Simulation summary

Ti6NiAl (space group Pm-3) (+1% biaxial strain in the (001) plane) was studied in DFT-LDA, where its mean atomic volume equals 14.9 Å3/atom.
Within rVV10, C3H9ClSi (space group P2_1/m, monoclinic) (+5.4% shear strain between [001] and [010]) (remark: doubtful) is found to have a reciprocal of the direction-averaged inverse hole effective mass of 2.009 m0.
HfLu3N4 (space group Cmmm, orthorhombic) was studied in MS-PBEl, where its calculated band gap equals 0.00 eV.
Zn3MgS2Te2 (space group R3m, rhombohedral) (on the lattice of CdZn3S2Te2) was studied in DFT (PBEsol), where its calculated band gap equals 0.35 eV.
Within GLLB-SC, Pb4H6Cl10Si4 (space group P-1, triclinic) (at 3 GPa) (remark: doubtful) is found to have a reciprocal of the direction-averaged inverse hole effective mass of 0.855 m0.
C2H6Cl5TaTe (space group Cmc21) was studied in HLE17 (remark: doubtful), where its electron band mass equals 8.29 m0.
ZrHf3S8 (space group Pmmm, orthorhombic) was studied in MACE-MPA-0 (machine-learned potential), where its formation energy per atom equals -1.27 eV atom⁻¹.
Within DFT (PBEsol), Cs4Pd2Te3Se (space group C2/m) (Cm order with 0% unlike pairs) is found to have a longitudinal wave speed c_L in a polycrystal of 2.333 km s⁻¹, a polycrystalline transverse sound velocity of 0.954 km s⁻¹ and a θ_D^el of 98.08 K.